{"formula": "Ru36W24N40 in the amorphous state", "case": "melt-quenched", "xc": "PBEsol", "remark": "a learned potential made the glass", "density [g/cm³]": 11.9}
{"formula": "Ce-doped monoclinic ZrO2 (P21/c, 12.5% of cation sites) with the dopants successively filling adjacent cation planes perpendicular to the a axis of the polar phase", "case": "stress-free, Zr28Ce4O64 cell", "xc": "r2SCAN+rVV10", "density [g/cm³]": 5.983, "effective polar phonon frequency [cm-1]": 332}
{"formula": "Mo36Si54C10 in the amorphous state", "case": "melt-quenched", "xc": "PBEsol", "remark": "some light atoms bonded to each other; a learned potential made the glass", "density [g/cm³]": 6.11}
{"formula": "polar orthorhombic (Pca21) HfO2 with Si on 6.25% of the cation sites and Ti on 6.25% of the cation sites", "case": "stress-free, one quasi-random Hf28Si2Ti2O64 cell", "xc": "r2SCAN+rVV10", "remark": "the polar phase is strongly distorted", "density [g/cm³]": 9.693, "effective polar phonon frequency [cm-1]": 280}
{"formula": "Ru", "sg": "P63/mmc", "case": "randomly placed As atoms on Ru sites, 12.0 per 100 lattice sites", "xc": "PBEsol", "density [g/cm³]": 12.1, "volume change from the perfect crystal with as many sites (uncertain by 0.5 points or more) [%]": 1.7}
{"formula": "monoclinic (P21/c) HfO2 with Al on 3.12% of the cation sites and H on 1.56% of the anion sites", "case": "stress-free, one quasi-random Hf31AlO63H cell", "xc": "r2SCAN+rVV10", "density [g/cm³]": 9.972, "effective polar phonon frequency [cm-1]": 353}
{"formula": "Ba/Mo co-doped tetragonal HfO2 (P42/nmc) with 3.12% Ba and 3.12% Mo on the cation sites", "case": "stress-free, one quasi-random Hf30BaMoO64 cell", "xc": "r2SCAN+rVV10", "remark": "the tetragonal cell is distorted, and is tetragonal only on average", "density [g/cm³]": 10.174, "effective polar phonon frequency [cm-1]": 191}
{"formula": "AlIr", "sg": "Pm-3m", "case": "random substitution of iridium by fluorine, 11.8 per 100 lattice sites, or 24% of the Ir sites", "xc": "PBEsol", "remark": "the lattice partly rebuilt itself on relaxing; not fully relaxed", "density [g/cm³]": 11.0, "volume change from the perfect crystal with as many sites (uncertain by 0.5 points or more) [%]": 0.7}
{"formula": "Ti48Si12C40 in the amorphous state", "case": "melt-quenched", "xc": "PBEsol", "remark": "some light atoms bonded to each other; a learned potential made the glass", "density [g/cm³]": 4.44}
{"formula": "solid Bi(C9H18NSe2)3 (C9H18NSe2 has SMILES CCCCN(CCCC)C(=[Se])[Se-])", "case": "molecular crystal, space group P-1, 4 formula units per primitive cell, an ordered model of a disordered crystal", "xc": "rev-vdW-DF2", "density [g/cm³]": 1.983}
{"formula": "Sc/W co-doped tetragonal HfO2 (P42/nmc) with 12.5% Sc and 6.25% W on the cation sites", "case": "stress-free, one quasi-random Hf26Sc4W2O64 cell", "xc": "r2SCAN+rVV10", "remark": "the tetragonal cell is distorted, and is tetragonal only on average; the atoms moved further after the cell was relaxed, which leaves some stress", "density [g/cm³]": 9.756, "effective polar phonon frequency [cm-1]": 246}
{"formula": "monoclinic (P21/c) ZrO2 with Y on 12.5% of the cation sites and compensating vacancies on 3.12% of the O sites", "case": "clamped to the polar phase's (001) plane at 0% biaxial strain, in its own lowest orientation, one quasi-random Zr28Y4O62 cell", "xc": "r2SCAN+rVV10", "density [g/cm³]": 5.706, "effective polar phonon frequency [cm-1]": 340}
{"formula": "Ir", "sg": "Fm-3m", "case": "randomly placed Mg atoms on Ir sites, 2.9 per 100 lattice sites", "xc": "PBEsol", "density [g/cm³]": 22.0, "volume change from the perfect crystal with as many sites (uncertain by 0.5 points or more) [%]": 0.1}
{"formula": "solid Ga(C5H15N2Si)3 (C5H15N2Si has SMILES CN(C)[N-][Si](C)(C)C)", "case": "molecular crystal, space group P-1, 4 formula units per primitive cell, hypothetical packing copied from the In analogue", "xc": "rev-vdW-DF2", "density [g/cm³]": 1.194}
{"formula": "solid Zn(C18H24N3)2 (C18H24N3 has SMILES CC(C)(C)c1cccc([N-]c2cccc(C(C)(C)C)n2)n1)", "case": "molecular crystal, space group P21, 4 formula units per primitive cell", "xc": "rev-vdW-DF2", "density [g/cm³]": 1.212, "lattice constant along the unique axis [Å]": 20.314}
{"formula": "CoSi2", "sg": "Fm-3m", "case": "randomly placed Cl atoms on Co sites, 12.1 per 100 lattice sites, or 36% of the Co sites", "xc": "PBEsol", "remark": "the lattice partly rebuilt itself on relaxing; a cell changed shape, which a film might not allow; not fully relaxed", "density [g/cm³]": 3.94, "volume change from the perfect crystal with as many sites (uncertain by 0.5 points or more) [%]": 19.8}